Simulation summary

| compound | space group | case | theory | result |
|---|---|---|---|---|
| triclinic Au2BaSiS3Se | P1 | - | r²SCAN0 | threshold energy for strong absorption (10 per micrometer) 4.278 eV; power reflection coefficient at 589 nm 16.98 %; refractive index at a wavelength of 589 nm 2.401; k at 589 nm 0.000; refractive index at a wavelength of 193 nm 2.562; k at 193 nm 1.567 |
| hexagonal ordered Si0.5Sn0.5 | P63mc | - | GFN1-xTB (tight binding) | K0 64 GPa |
| monoclinic C34H22S4 | C2/m | at 1.5 GPa | LDA | electron effective mass m* 1.58 mₑ |
| monoclinic SnZr4InN4 | Cm | - | PBEsol | E_form -1.07 eV/atom |
| hexagonal Cu7Rh | P-6m2 | - | GFN1-xTB (tight binding) | G_VRH 14.98 GPa; aggregate Young's modulus Y (VRH) 42.35 GPa; single-crystal elastic constant C11 129.0 GPa; single-crystal elastic constant C12 89.68 GPa; single-crystal elastic constant C13 45.61 GPa; single-crystal elastic constant C33 122.8 GPa |
| MoSi2-type PdTi2 | - | [100]–[001] shear strain: +2.25% | PBEsol+DMFT | largest long-lived d-shell local moment in the paramagnetic state 0.092 Bohr magnetons; highest instantaneous on-site magnetic moment of the d electrons 1.665 Bohr magnetons; quasiparticle mass enhancement 1.177 |
| cubic PtSbSe | P213 | - | WC | DOS within ~0.4 eV of EF 0.430 states/eV per atom |
| hexagonal SnIn2C | P63/mmc | - | PET-OMAD-S (machine-learned potential) | K0 69 GPa |
| tetragonal AuNi6Pt | P4/mmm | biaxially strained by -0.75% in the (001) plane | PBEsol | DOS within ~0.2 eV of EF 1.591 states/eV per atom; spin polarization around the Fermi energy -71.89 %; maximum atom-resolved spin moment 0.601 Bohr magnetons; strain energy per atom 1.252 meV per atom; average in-plane stress (tensile positive) -2.030 GPa |
| monoclinic CuCa2Ge2 | C2/m | -0.5% uniaxial deformation along [100] | r²SCAN | DOS within ~0.2 eV of EF 0.302 states/eV per atom; strain energy per atom 0.226 meV per atom; tension-positive uniaxial stress -0.507 GPa |
| Nb2MnTe4 | C2/m | spins parallel | HSE06 | maximum atom-resolved spin moment 4.263 Bohr magnetons |
| orthorhombic Sn4Ag | Ccce | - | r²SCAN | calculated band gap Eg 0.00 eV |
| Zr8W | I4/mmm | -1% biaxial strain in the (001) plane | r²SCAN | DOS within ~0.2 eV of EF 1.559 states/eV per atom; strain energy per atom 1.102 meV per atom; average in-plane stress (tensile positive) -0.847 GPa |
| tetragonal FeRhSr2Si2 | P-4m2 | - | AM05 | DOS within ~0.2 eV of EF 0.729 states/eV per atom |
| orthorhombic BiY3O7 | Cmcm | - | PBEsol | electron effective mass m* 0.59 mₑ |
| CuNCO | P21/m | +0.75% biaxial strain in the (001) plane | LDA | directionally averaged hole effective mass (harmonic mean) 1.789 mₑ |